Calculated properties

Na2H8AsPO10 (#6) was studied in SCAN (remark: doubtful), where its hole effective mass (harmonic mean over directions) equals 9.038 m₀.

Within r2SCAN, a neutral vacancy on the copper sublattice (7-fold site) in Cu3Se2 (#8) (30 atoms/cell) (remark: doubtful) is found to have a density of electronic states g(E) within roughly 0.4 eV on either side of the Fermi level of 0.603 states/eV per atom.

Within PBEsol, GeSiSO3 (P1) (remark: doubtful) is found to have a hole effective mass (harmonic mean over directions) of 3.087 m₀.

A neutral vacancy on the silicon sublattice (site 3 of 7) in Si7CGe6 (#160) (42-atom host supercell, chemical potentials taken from the elemental phases) was studied in WC (remark: doubtful: it includes the strain energy of another functional's geometry), where its defect formation energy equals 0.61 eV.

Within rVV10, MnZnCl4 (#12) is found to have a net magnetization of 0.83 μB/atom.

Within BLYP, a neutral K vacancy in KNbO3 (Amm2) (30-atom cell, from the pure elements) (remark: doubtful: it includes the strain energy of another functional's geometry) is found to have a defect formation energy of 3.99 eV.

A (10-10) slab of Cu2GaAlO4 (#164) (12.6 Å thin film) was studied in r2SCAN (remark: doubtful: it includes the strain energy of another functional's geometry), where its γ_surf equals 1.00 J/m^2.

A neutral Al-on-Mo antisite (site 2 of 3) in TiMo3Al2C2 (P3m1) (32-atom cell, from the pure elements) was studied in PBE (remark: doubtful: it includes the strain energy of another functional's geometry), where its defect formation energy equals 0.99 eV.